First-principles data

Ni_2 on F-terminated TiN(111), F filling every site of the next N layer | r²SCAN+rVV10 (remark: an idealized termination; this method missed its lab check; reactions weren't searched for, so a lower one may exist) | energy of the configuration with broken surface bonds relative to the lowest-energy intact one: -2.15 eV